Computed values

* first intermediate in the aqueous cleavage of the Ge-Ge bond of GeH(OH)2-GeH3 (a cluster model of germanium) by NH2O⁻, 3 further explicit waters, etchant at 1 mol/L, associative path; at this point: adduct: ωB97M-V/SMD//B3LYP-D4 Ge-Ge Wiberg bond order (bond to the leaving group) 0.92, IAO partial charge of the central Ge 1.03 e, IAO charge on the leaving Ge 0.21 e
* TS2 for aqueous cleavage of the Ge-Ge bond of Ge(OH)3-GeH3 (germanium cluster model) by NH2O⁻, 3 further explicit waters, etchant at 1 mol/L, associative path; at this point: Ge-Ge breaks: ωB97M-V/SMD//B3LYP-D4 Ge-Ge Wiberg bond order (bond to the leaving group) 0.16, IAO partial charge of the central Ge 1.71 e, IAO charge on the leaving Ge -0.36 e